1. WMoC in P-3m1, (10-10) surface, 10.5 Å film: LDA density of states N(E) averaged over approximately E_F ± 0.2 eV 0.647 states/eV per atom
2. VMn2Se3 in Pm, neutral Se vacancy (next to 2 Mn and 2 V), 24 atoms per supercell: r2SCAN+rVV10 net μ_spin per cell 0.089 Bohr magnetons, highest spin magnetic moment among all atomic sites 4.008 Bohr magnetons